First-principles data

## 4H-silicon carbide (P6_3mc), substitutional P on the Si site adjacent to substitutional Cl on the C site (P_Si–Cl_C), 4H polytype, charge -1, spin 1/2, on the hexagonal site of C and the quasi-cubic site of Si, about C1 symmetry, nucleus: Si with 3 C at 1.83 to 1.84 Å and 1 Cl at 2.41 Å, with the most spin
HSE06 results
remark: the isotropic part lacks core polarization
isotropic part of the ²⁹Si hyperfine tensor: -89.0 MHz
axial component b of the ²⁹Si hyperfine tensor (A∥ = a + 2b): -40.6 MHz